fluorinated bixbyite In$_{2}$O$_{3}$(111) slab with 3.4 bridge-site F atoms per nm² of surface, surface In atom (bonded to 4 O and F, and to Cl of the adsorbate; 1.2 Å below the adsorbate-free surface's top heavy atom) beside reacted SiMe3Cl (split into C3H9FSi (with F from the slab, with no bond to the surface) and Cl (on In)), adsorbed at an areal density of 0.56/nm² by r2SCAN ΔSCF on r2SCAN+rVV10 geometries (remark: its lab check passed, but had no case like this; other products may be lower) -> core-level In 3d5/2 binding-energy shift (relative to the substrate's own line) 0.56 eV, initial-state part of the In 3d5/2 shift (relative to the substrate's own line) 0.43 eV, final-state (screening) part of the In 3d5/2 shift (relative to the substrate's own line) 0.13 eV
Al(C2H5)Br2 adsorbed on Al-terminated D023-ZrAl3(110) by optB88-vdW//rev-vdW-DF2 (remark: the same calculation in rev-vdW-DF2 missed its lab check) -> adsorption energy (negative if bound) -2.09 eV, formation energy (against Al(s), HBr(g), CH4(g) and H2(g)) -3.08 eV
GeSe with an amorphous structure, one N2 molecule by transition-state theory on r2SCAN on r2SCAN+rVV10 geometries (remark: not checked against measurements; a learned potential made the glass; uncertain by an order of magnitude or more; a real film may be far more permeable; in some cells a lower path may be missing, or the top is approximate, as no saddle converged, or the barrier is only a lower bound for its path) -> log10 of the permeability in mol/(m s Pa) (dilute gas, 25 °C, median over 5 cells) -45.2, log10 of the permeability in mol/(m s Pa) (dilute gas, 200 °C, median over 5 cells) -34.0, log10 of the permeability in mol/(m s Pa) (dilute gas, 400 °C, median over 5 cells) -28.3
O diffusion along the Σ13 (431)[-111] symmetric tilt grain boundary in fcc Cu by PBEsol (remark: the same calculation in r2SCAN missed its lab check) -> migration barrier of the interstitial O (along [-111]) 0.49 eV, migration barrier of the interstitial O (along [2-57]) 0.93 eV
Nb (Im-3m), free-standing 0.7 nm thick (110) film, 3 atomic layers, with 6.4 O atoms/nm² adsorbed in an ordered layer on the top face by PBEsol on rescaled r2SCAN geometries -> density of states at the Fermi level (per atom of the conductor) 1.37 states/(eV atom)
wurtzite GaN (P6$_{3}$mc), Ge–Mn complex ($\mathrm{Ge_{Ga}}$–$\mathrm{Mn_{Ga}}$), spin-polarized, total moment 3 μB at charge state +2 and 4 μB at charge state +1 by DD-r2SCAN (remark: the pair isn't bound at some charges; such values missed their lab check) -> relaxation energy (charge +2, from the geometry of charge +1) 0.58 eV, Huang Rhys factor (charge +2, from the geometry of charge +1) 11, effective phonon energy (charge +2, along the +2/+1 configuration coordinate) 47 meV, relaxation energy (charge +1, from the geometry of charge +2) 0.71 eV, Huang Rhys factor (charge +1, from the geometry of charge +2) 13, effective phonon energy (charge +1, along the +2/+1 configuration coordinate) 50 meV
amorphous oxide of In and Zn in the atomic ratio 2:1, O atom (bonded to 3 In and 1 Zn; 2.97 Å from the defect) at an O vacancy holding one H (charge -1; as H on metal; the missing O was bonded to 4 In; nearest metals In at 1.7 Å, In at 2.4 Å, In at 2.5 Å, In at 2.5 Å and Zn at 2.8 Å) by HSE06 on r2SCAN geometries (remark: such values missed their lab check; a learned potential made the glass; it may ionize in a larger cell; metals trap two of the electrons, and in HSE06 such forms are almost never as stable as charge +1; includes a lasting rearrangement of the glass) -> quadrupole coupling C_Q of ¹⁷O 1.84 MHz
P-on-In substitution close to the interface of a pseudomorphic In$_{0.5}$Ga$_{0.5}$As layer on InP(001), depth 3.8 Å in InP from interface 1, 4 P nearest neighbours by r2SCAN (remark: one site in one model; the same calculation in HSE06 missed its lab check) -> effective correlation energy U (charge +1) 0.16 eV, effective correlation energy U (charge 0) 0.62 eV, effective correlation energy U (charge -1) 0.19 eV
WCl$_{5}$ + 5/6 B$_{2}$H$_{6}$ → W + 5/3 BCl$_{3}$ + 5/2 H$_{2}$ (solid W, all other species gaseous) by ωB97M-V with measured sublimation enthalpies (remark: this method missed its lab check) -> reaction enthalpy at 298 K -2.65 eV
the gas-phase protolysis WH2F4 + H2 → WH3F3 + HF by r2SCAN-D4//ωB97X-D3(BJ) (remark: the same calculation in ωB97M-V missed its lab check on transition metals' reaction enthalpies) -> reaction enthalpy at 298 K 100.4 kJ/mol
single Mn adatom on 3%-biaxially-tensile-strained monolayer WSe$_{2}$ by r2SCAN+rVV10 (remark: this method missed its lab check on metal adatoms; may depend on the cell and k-mesh) -> adsorption energy from the free atom (negative if bound) -0.761 eV
Si$_{3}$N$_{4}$/Si(111), N atom (bonded to 3 Si at 1.74 to 1.82 Å; 3.4 Å from the defect's centre; 0.7 Å into the amorphous Si3N4 from the interface) at an N vacancy (charge -1; 1.2 Å into the amorphous Si3N4 from the interface) in a stack by PBEsol ΔSCF on HSE06 geometries (remark: atoms' shifts narrowly missed their lab check; one small model of the interface) -> core-level N 1s binding-energy shift (relative to the mean line inside the amorphous Si3N4 without the defect) -0.92 eV, initial-state part of the N 1s shift (relative to the mean line inside the amorphous Si3N4 without the defect) -0.18 eV, final-state (screening) part of the N 1s shift (relative to the mean line inside the amorphous Si3N4 without the defect) -0.74 eV
rutile GeO$_{2}$, Os-on-Ge substitution ($\mathrm{Os_{Ge}}$), charge +1, spin 3/2, about D2h symmetry, nucleus: Ge with 6 O at 1.84 to 1.91 Å, 2.94 Å from the atom with the most spin, mean of 2 alike by r2SCAN on HSE06 geometries (remark: the ground state is unsure; the isotropic part lacks core polarization) -> isotropic ⁷³Ge hyperfine coupling a -12.1 MHz, axial ⁷³Ge hyperfine coupling b (A∥ = a + 2b) -0.41 MHz
the reaction CuI* + Al* → AlI* + Cu* on Al/Cu-terminated η2-CuAl(001) (axes b < c < a) by rev-vdW-DF2 (remark: this method puts whole depositions too far uphill) -> reaction energy (each species adsorbed separately) 0.44 eV
bare wurtzite ZnO(10-10), adsorbed product of the step ZnEt2 → ZnEt* + Et*, coverage 0.75 per nm² by r2SCAN on r2SCAN+rVV10 geometries (remark: the product may have lower forms) -> shift of the vacuum level by the adsorbate (relative to the adsorbate-free surface) -0.28 eV
Pt$_{2}$Al$_{3}$ (P$\bar{3}$m1), N at a vacancy of Pt near Pt on Al's site, in place of one Al atom on the 2d site by r2SCAN -> distance from the N defect atom to the nearest Pt site of the perfect lattice 1.38 Å
diamond cubic Si, S-vacancy complex ($\mathrm{S_{Si}}$–$\mathrm{V_{Si}}$), most stable geometry for each charge state by HSE06 -> lowest principal value of the elastic dipole (positive if it expands the crystal) (charge +1, Fermi level at the valence band top) -24.0 eV, middle principal value of the elastic dipole (positive if it expands the crystal) (charge +1, Fermi level at the valence band top) -7.0 eV, highest principal value of the elastic dipole (positive if it expands the crystal) (charge +1, Fermi level at the valence band top) 2.4 eV
hydroxylated (101) face of α-cristobalite (SiO$_{2}$) bearing 4.9 Q³ silanols per nm², etch step (*O)3SiF + H2O(g) → (*O)2SiF(OH) + *OH (H2O breaking the Si-O back bond; biaxially strained by +4%), periodic slab with a lateral area of 1.76 nm² by HSE06-D3(BJ)//r2SCAN+rVV10 (remark: the reference surface relaxed to a lower form) -> computed gap of the thin slab with its surface states (before the step) 7.54 eV, highest occupied level of the slab (before the step, relative to vacuum) -9.09 eV, lowest unoccupied level of the slab (before the step, relative to vacuum) -1.54 eV, computed gap of the thin slab with its surface states (at the transition state) 7.38 eV, computed gap of the thin slab with its surface states (with the products adsorbed) 7.44 eV
single B adatom on the Ru(10$\bar{1}$0) surface by transition-state theory on RPBE with PBEsol's prefactor (remark: the same calculation in r2SCAN+rVV10 missed its lab check on barriers; the program warned about an electronic state; the slab's magnetism may be an artefact) -> rate per path of hopping in the second easiest direction (25 °C) 0.00014 s⁻¹, rate per path of hopping in the second easiest direction (100 °C) 0.33 s⁻¹, rate per path of hopping in the second easiest direction (250 °C) 2300 s⁻¹, rate per path of hopping in the second easiest direction (400 °C) 310000 s⁻¹
Al$_{7}$BN$_{8}$ (Cm), Ba-on-Al substitution ($\mathrm{Ba_{Al}}$), ordered alloy, 4b site with 4 N nearest neighbors at an average distance of 1.90 Å, under the growth conditions most favorable for the defect, Δμ_Ba = -1.12 eV and Δμ_Al = -2.23 eV relative to the elemental phases by r2SCAN with HSE06 band edges (remark: the host itself is unstable; the chemical potentials are unsure; not converged with the cell's size; not checked against measurements) -> formation energy with Fermi level at valence band top (charge +2) 2.82 eV, formation energy with Fermi level at valence band top (charge +1) 4.89 eV
gas-phase reaction TiCl3(OMe) → TiCl2(OMe) + Cl by a collision-limit estimate on ωB97M-V//PBE0-D3(BJ) (remark: not checked against measurements) -> log10 of an upper bound on the high-pressure rate constant in s⁻¹ (200 °C) -23.1, log10 of an upper bound on the high-pressure rate constant in s⁻¹ (300 °C) -16.0, log10 of an upper bound on the high-pressure rate constant in s⁻¹ (400 °C) -11.1
monoclinic HfO2 (P21/c), F on O's site next to In on Hf's site, charge +1, spin 1/2, on the O site with 3 Hf at a mean 2.08 Å, about C1 symmetry, nucleus: O with 3 Hf at 2.04 to 2.16 Å, 2.69 Å from the atom with the most spin by HSE06 -> isotropic ¹⁷O hyperfine coupling a -12.6 MHz, axial ¹⁷O hyperfine coupling b (A∥ = a + 2b) -13.4 MHz, quadrupole coupling eQVzz/h of ¹⁷O -1.55 MHz, field-gradient asymmetry η 0.55, net spin on the atom (in its Voronoi cell) 0.077 electrons, net s spin on the atom (in its PAW sphere) 0.002 electrons
TaSi$_{2}$ (P6$_{2}$22), Pd-on-Ta substitution ($\mathrm{Pd_{Ta}}$), element-rich limits at μ$_{i}$ = μ$_{i}$(pure element) or where a vacancy formation energy reaches zero, other compounds neglected by r2SCAN (remark: not checked against measurements) -> solution energy (Ta-rich, Pd from bulk Pd) 2.15 eV, solution energy (Si-rich, Pd from bulk Pd) 0.77 eV
the reactant complex of the gas-phase protolysis Nb((CH3)3CN)(N(CH3)2)3 + H2O2 → Nb((CH3)3CN)(N(CH3)2)2(OOH) + HN(CH3)2, singlet by PBE0-D3(BJ)//ωB97X-D3(BJ) (remark: not checked against measurements) -> enthalpy at 298 K relative to the separated reactants -35.8 kJ/mol